When MnCrO3 (P-1) is calculated with r2SCAN+U and HSE06, the highest polar longitudinal frequency is 749 cm-1.

We ran HSE06 + spin-orbit coupling on orthorhombic Ca₃InP₃ (Pnma) and found that its undoped Seebeck coefficient (a, 900 K) is -424 μV/K, its undoped Seebeck coefficient (b, 900 K) is -597 μV/K and its undoped Seebeck coefficient (c, 900 K) is 586 μV/K.

We ran DFT-r2SCAN on Sr2CrO5 (C2/m) and found that its strongest infrared line is 857 cm-1, its strongest infrared line's intensity is 867 km/mol, its total infrared intensity is 4392 km/mol and its highest polar longitudinal frequency is 993 cm-1.

When Zn2Al2S5 (P21) is calculated with DFT-r2SCAN (remark: signs depend on the cell's orientation), the piezoelectric strain coefficient (d34) is 5.1 pC/N and the piezoelectric strain coefficient (d36) is 0.5 pC/N.

When monoclinic Zn₄MnTe₅ (Cm) is calculated with r2SCAN+rVV10 and PBEsol+U, the elastic constant (C44) is 25.9 GPa, the elastic constant (C55) is 21.8 GPa, the elastic constant (C66) is 16.5 GPa, the elastic constant (C15) is 2.5 GPa, the elastic constant (C25) is 5.8 GPa and the elastic constant (C35) is -8.2 GPa.

When orthorhombic aluminum oxyhydroxide (AlO(OH)) (Cmc2₁) is calculated with r2SCAN and r2SCAN+rVV10, the largest Pockels coefficient is 2.50 pm/V, the largest n3r is 11.5 pm/V and the largest n3r over the permittivity along the field is 1.64 pm/V.

When BaAuSn3 (I4mm) is calculated with DFT-r2SCAN, the percent change of axes for 1 percent of volume (a) is 0.33 and the percent change of axes for 1 percent of volume (c) is 0.35.

When orthorhombic ZrPdGe (Pnma) is calculated with r2SCAN + spin-orbit coupling (remark: The undoped crystal's own electrons and holes change the coefficient by 10 μV/K or more up to 10²⁰ per cm³ at 300 K, up to 10²¹ at 600 K and up to 10²¹ at 900 K, and the second set's often at heavier doping and lower temperature too. Those values, of which some even have their sign reversed, hang on the overlap, and on giving electrons and holes the same relaxation time. HSE06 gives these bands no gap), the undoped conductivity over relaxation time (300 K) is 17 ×10¹⁸ per Ω m s, the undoped conductivity over relaxation time (600 K) is 21 ×10¹⁸ per Ω m s and the undoped conductivity over relaxation time (900 K) is 28 ×10¹⁸ per Ω m s.